Q: What does r²SCAN give for a Ga atom (bonded to 4 O; to 5 O without the defect; 3.05 Å from the defect) at an O vacancy holding one H (charge -1; as H on metal; the missing O was bonded to 1 In and 2 Ga; nearest metals Ga at 1.7 Å, In at 1.8 Å, Ga at 2.1 Å, Ga at 3.0 Å and Ga at 3.5 Å) in amorphous In-Ga-Zn oxide (In:Ga:Zn = 2:3:1) (remark: not checked against measurements; a learned potential made the glass; the structure isn't a minimum in HSE06; metals trap two of the electrons, and in HSE06 such forms are almost never as stable as charge +1; includes a lasting rearrangement of the glass; without the cell's charged background, about 0.2 eV higher per unit of positive charge; with the core hole its sign may differ)?
A: The Ga 1s binding energy shift in the initial-state approximation, relative to the Ga mean in the pristine film is 0.36 eV and the initial-state Ga 1s core-level shift (CLS) from the same atom's binding energy in the pristine structure is 0.03 eV.

Task: estimate the r²SCAN result for a Ga atom (bonded to 4 O; 3.61 Å from the defect) at an O vacancy holding two H (charge 0; as two H on metals; the missing O was bonded to 2 In, 1 Ga and 1 Zn; nearest metals In at 2.0 Å, Ga at 2.3 Å, Zn at 2.6 Å, In at 2.6 Å and Zn at 3.5 Å) in InGaZnO4 in a low-density amorphous state at 4.75 g/cm³ (remark: not checked against measurements; a learned potential made the glass; includes a lasting rearrangement of the glass; with the core hole its sign may differ).
Answer: Ga 1s binding energy shift in the initial-state approximation, relative to the Ga mean in the pristine film 0.28 eV and initial-state Ga 1s core-level shift (CLS) from the same atom's binding energy in the pristine structure 0.25 eV

Q: What does r²SCAN give for a Ga atom (bonded to 4 O; 3.32 Å from the defect) at an O vacancy holding one H (charge +1; as H on metal; the missing O was bonded to 2 In and 2 Ga; nearest metals In at 1.9 Å, Ga at 2.0 Å, In at 2.1 Å, Ga at 2.9 Å and Ga at 3.6 Å) in amorphous ternary oxide containing indium and gallium in a mole ratio of 2 to 1 (remark: not checked against measurements; a learned potential made the glass; includes a lasting rearrangement of the glass; without the cell's charged background, about 0.2 eV higher per unit of positive charge; with the core hole its sign may differ)?
A: The Ga 1s binding energy shift in the initial-state approximation, relative to the Ga mean in the pristine film is 0.00 eV and the initial-state Ga 1s core-level shift (CLS) from the same atom's binding energy in the pristine structure is -0.10 eV.

Task: estimate the r²SCAN result for a Ga atom (bonded to 4 O; 3.37 Å from the defect) at an O vacancy (charge +2; the missing O was bonded to 3 Ga; nearest metals Ga at 2.0 Å, Ga at 2.1 Å, Ga at 2.7 Å, Ga at 2.7 Å and Zn at 3.2 Å) in amorphous ternary oxide containing gallium and zinc in a mole ratio of 5 to 1 (remark: not checked against measurements; a learned potential made the glass; without the cell's charged background, about 0.2 eV higher per unit of positive charge; with the core hole its sign may differ).
Answer: Ga 1s binding energy shift in the initial-state approximation, relative to the Ga mean in the pristine film -0.31 eV and initial-state Ga 1s core-level shift (CLS) from the same atom's binding energy in the pristine structure -0.10 eV

Task: estimate the r²SCAN result for a Ga atom (with a share of the trapped electrons; neighbours O at 1.88, 1.97 and 1.99 Å; nearest metal Ga at 2.63 Å; 1.53 Å from the defect) at an O vacancy (charge 0; the missing O was bonded to 3 Ga; nearest metals Ga at 1.5 Å, Ga at 1.7 Å, Ga at 1.9 Å, Ga at 3.6 Å and Ga at 3.6 Å) in amorphous ternary oxide containing indium and gallium in a mole ratio of 1 to 5 (remark: not checked against measurements; a learned potential made the glass; with the core hole its sign may differ).
Answer: Ga 1s binding energy shift in the initial-state approximation, relative to the Ga mean in the pristine film 0.15 eV and initial-state Ga 1s core-level shift (CLS) from the same atom's binding energy in the pristine structure -0.17 eV

Task: estimate the r²SCAN result for a Ga atom (bonded to 4 O; 3.48 Å from the defect) at an O vacancy (charge 0; the missing O was bonded to 3 Ga; nearest metals Ga at 1.6 Å, Ga at 1.7 Å, Ga at 1.8 Å, Ga at 3.2 Å and Ga at 3.4 Å) in a-Ga2O3 (remark: not checked against measurements; a learned potential made the glass; with the core hole its sign may differ).
Answer: Ga 1s binding energy shift in the initial-state approximation, relative to the Ga mean in the pristine film -0.18 eV and initial-state Ga 1s core-level shift (CLS) from the same atom's binding energy in the pristine structure -0.03 eV

Task: estimate the r²SCAN result for a Ga atom (bonded to 4 O; 3.84 Å from the defect) at an O vacancy holding two H (charge 0; as two H on metals; the missing O was bonded to 2 Ga and 1 Zn; nearest metals Ga at 1.8 Å, Ga at 2.1 Å, Zn at 2.1 Å, Ga at 3.5 Å and Zn at 3.7 Å) in amorphous ternary oxide containing gallium and zinc in a mole ratio of 1 to 1 (remark: not checked against measurements; a learned potential made the glass; with the core hole its sign may differ).
Answer: Ga 1s binding energy shift in the initial-state approximation, relative to the Ga mean in the pristine film -0.41 eV and initial-state Ga 1s core-level shift (CLS) from the same atom's binding energy in the pristine structure -0.01 eV

Q: What does r²SCAN give for a Ga atom (bonded to 4 O; 3.67 Å from the defect) at an O vacancy (charge +2; the missing O was bonded to 3 In and 1 Ga; nearest metals In at 2.1 Å, Ga at 2.4 Å, In at 2.5 Å, In at 2.7 Å and Ga at 3.3 Å) in amorphous ternary oxide containing indium and gallium in a mole ratio of 3 to 1 (remark: not checked against measurements; a learned potential made the glass; without the cell's charged background, about 0.2 eV higher per unit of positive charge; with the core hole its sign may differ)?
A: The Ga 1s binding energy shift in the initial-state approximation, relative to the Ga mean in the pristine film is 0.64 eV and the initial-state Ga 1s core-level shift (CLS) from the same atom's binding energy in the pristine structure is 0.43 eV.